| compound | symmetry | functional | remark | result |
|---|---|---|---|---|
| RbAgLa₂Br₈ | P2/m, No. 10 | r2SCAN+rVV10 | - | ΔE(VB1–VB2) 0.64 eV |
| Rb3Pu(PO4)2 | C2/m | r2SCAN+U | - | E_hull 0.0 meV per atom; ρ 4.85 g/cc |
| Ti6FeIr | I4/mmm | r2SCAN | - | largest magnetic moment from the spin density integrated over an atomic sphere 1.77 μB |
| La7Ni2Te2 | Imm2 | r2SCAN | - | Fermi-level density of states g(E_F) in the presence of SOC 0.82 per eV per atom |
| La3Ni2Ga2 | Pbcm | r2SCAN | metallic, and in good metals electrons carry most of the heat | bulk-to-shear modulus ratio 2.40; longitudinal acoustic velocity 3.78 km s⁻¹; transverse sound velocity 1.96 km s⁻¹; Debye velocity 2.19 km s⁻¹; Debye temp. 231 K; lower limit of lattice thermal conductivity 0.54 W m⁻¹ K⁻¹ |
| SrCaMgSbAs | Cmc21 | r2SCAN+rVV10 | - | shortest Mg–As distance 2.65 Å; shortest Mg–Sb distance 2.91 Å; shortest Ca–As distance 2.99 Å; shortest Sr–As distance 3.07 Å |
| InCSO3F3 | P-1 | r2SCAN+rVV10 | - | S 3p orbital occupancy per atom 1.4; barycentre of the filled part of the S 3p band referenced to the valence band edge E_v -6.98 eV; O 2p orbital occupancy per atom 4.8; barycentre of the filled part of the O 2p band referenced to the valence band edge E_v -3.99 eV; F 2p orbital occupancy per atom 5.1; barycentre of the filled part of the F 2p band referenced to the valence band edge E_v -6.42 eV |
| C₄H₂Cl₂O₃ | P1̄, No. 2 | HSE06 | - | calculated minimum direct energy gap 4.67 eV; calculated electronic band gap E_g with SOC included 4.65 eV |
| K₂PbNiO₄ | C2, No. 5 | r2SCAN+U | - | enthalpy of formation -1.32 eV per atom |
| C15H12N2O3 | P21 | HSE06 | - | calculated E_gap 4.49 eV |
| Sc₂Pt₄Ga₃ | C2/m, No. 12 | r2SCAN | - | real relative permittivity (n² − k²) at 633 nm -2.8; imaginary part of the dielectric constant at a wavelength of 633 nm 19 |
| La3PSe2 | C2/m | r2SCAN+rVV10 | - | La 5d orbital occupancy per atom 2.0; La 4f orbital occupancy per atom 0.2; DOS-weighted average of E − E_F over occupied La 4f states -2.43 eV; P 3p orbital occupancy per atom 3.7; DOS-weighted average of E − E_F over occupied P 3p states -2.74 eV; Se 4p orbital occupancy per atom 4.5 |